At the DFT-PBEsol level, Mg₂AsN₃ in Cmc2₁ shows an atomic volume of 12.1 Å3/atom. At the optB88-vdW level, elemental nitrogen in C222₁ (3 GPa) shows an atomic volume of 15.0 Å3/atom. According to optB88-vdW, HfNb₂CN₂ in I4mm has an atomic volume of 11.4 Å3/atom. At the DFT-r2SCAN level, IrPdCuAl in F-43m shows an atomic volume of 13.3 Å3/atom.